compound; symmetry; case; theory; remark; result
Hf₂PdH₂; I4/mmm, #139; (101) surface plane, 12.2 Å slab; PBEsol; -; density of states within about 0.2 eV of the Fermi level 0.627 states/eV per atom
BaWO₄; C2/c, #15; -; sX-LDA; -; "calculated widest gap near the Fermi level 6.089 eV; calculated gap between filled and empty levels 6.089 eV"
MnFe₂Pt₂Ni; P4/mmm, #123; (110) surface plane, 3.8 Å slab; r²SCAN; "not the ground state; doubtful: it includes the strain energy of another functional's geometry"; surface energy 2.01 J/m²
Ge5Si4C; Imm2; -; PBEsol; -; density of states within about 0.4 eV of the Fermi level 0.102 states/eV per atom
MoAl5; P6322; In substituting for Al (site 2 of 3), 1 in 30; r²SCAN; -; substitution energy 1.18 eV
Y4Ga2N; I4/mmm; (001) surface, 22.3 Å film; r²SCAN; -; density of states within about 0.2 eV of the Fermi level 0.470 states/eV per atom
Mn₁₁Si₅; Pm3̄m, #221; arsenic incorporated on the silicon sublattice (site 1 of 3), site fraction 1/10; r²SCAN; doubtful; "lattice constant a 5.636 Å; mean distance from the doped site to its 8 nearest neighbours 2.395 Å; change in volume per atom 3.571 %"
SrMgPd4Sn2; R-3m; (11-20) surface, 9.0 Å film; rev-vdW-DF2; doubtful; density of states within about 0.2 eV of the Fermi level 0.482 states/eV per atom
Sr₁₄CaMg; P4/mmm, #123; neutral hydrogen in an interstitial position, pure-element reservoirs, 32-atom supercell; PBEsol; -; formation energy -0.81 eV
ordered Sn₀.₆Ge₀.₃Si₀.₁; Cm, #8; -; r²SCAN; -; density of states within about 0.4 eV of the Fermi level 0.102 states/eV per atom
Ba₂Au₃Sn₄Ge; P4̄m2, #115; neutral tin-on-gold antisite (5-fold site), pure-element reservoirs, 30-atom supercell; r2SCAN+SOC; doubtful: it includes the strain energy of another functional's geometry; formation energy 0.89 eV
AgCuHgGeTe₄; I4̄, #82; indium incorporated on the germanium sublattice, site fraction 1/4; HSE06; -; "calculated widest gap near the Fermi level 0.259 eV; calculated gap between filled and empty levels 0.000 eV"
Cd2Hg2SeTe3; P-4m2; -; r2SCAN-L; -; calculated gap between filled and empty levels 0.046 eV
Y₃InO; P6₃/mmc, #194; neutral missing oxygen atom, pure-element reservoirs, 30-atom supercell; SevenNet-0 (machine-learned potential); -; formation energy 6.50 eV
In₄Al₂NP₅; Pm, #6; -; r²SCAN; -; "lattice constant a 6.865 Å; lattice constant b 3.967 Å; lattice constant c 9.718 Å"
TaNbW₂S₈; P6̄m2, #187; neutral missing tantalum atom, pure-element reservoirs, 48-atom supercell; HSE06+D3(BJ); doubtful: it includes the strain energy of another functional's geometry; formation energy 6.54 eV
Cu₂CdSiS₄; Pmn2₁, #31; sodium incorporated on the cadmium sublattice, site fraction 1/4; HSE06; doubtful: it includes the strain energy of another functional's geometry; substitution energy 0.17 eV
ordered ZnS₀.₂₅Te₀.₇₅; Cm, #8; -; evGW@r2SCAN; -; calculated band gap 1.85 eV
LaRuCoB₂; I4̄m2, #119; (100) surface plane, 11.3 Å slab; r²SCAN; -; work function 4.07 eV
Ni₄AgIn; F4̄3m, #216; neutral missing indium atom, 24-site supercell; HSE06; "not the ground state; doubtful"; density of states within about 0.4 eV of the Fermi level 0.650 states/eV per atom
TiNbAl₆; C2/m, #12; (010) surface plane, 5.7 Å slab; r²SCAN; -; work function 4.42 eV
PtCu₃; Pm3̄m, #221; (111) surface plane, 10.6 Å slab; PBEsol; -; density of states within about 0.2 eV of the Fermi level 0.429 states/eV per atom
Sc8As3Te4S; R-3m; neutral H interstitial, 32-atom cell; r²SCAN; -; density of states within about 0.4 eV of the Fermi level 0.433 states/eV per atom
SrAuAs; P6̄m2, #187; (112̄0) surface plane, 8.8 Å slab; HSE06; doubtful: this k-mesh is coarse for a metal; electron affinity 3.18 eV
Ta2WMoS8; P3m1; Y substituting for Ta (site 1 of 2), 1 in 6; SevenNet-l3i5 (machine-learned potential); doubtful: it includes the strain energy of another functional's geometry; substitution energy -0.09 eV
MgBeZnTe3; P3m1; -; r²SCAN; -; hole mass (harmonic mean over directions) 0.317 m_e
Y2BiO2; I4/mmm; Er substituting for Y, 1 in 10; PBEsol; -; substitution energy 0.51 eV
AgCu₆; Immm, #71; (010) surface plane, 8.7 Å slab; EAM (force field); -; surface energy 1.28 J/m²
Ag₃VTe₄; P4̄3m, #215; cadmium incorporated on the silver sublattice, site fraction 1/12; PBEsol; -; "net spin moment of the cell 1 μB; largest spin moment on one atom 0.710 μB"
C15 TaV₂; Fd3̄m, #227; lead incorporated on the tantalum sublattice, site fraction 1/8; r²SCAN; -; "lattice constant a 7.143 Å; mean distance from the doped site to its 16 nearest neighbours 3.062 Å; change in volume per atom 1.492 %"
BeZnSe2; Pmc21; -; mBEEF; -; formation energy -0.79 eV per atom
LiAlSe₂; I4̄2d, #122; (110) surface plane, 10.3 Å slab; HSEsol; -; ionization potential 6.80 eV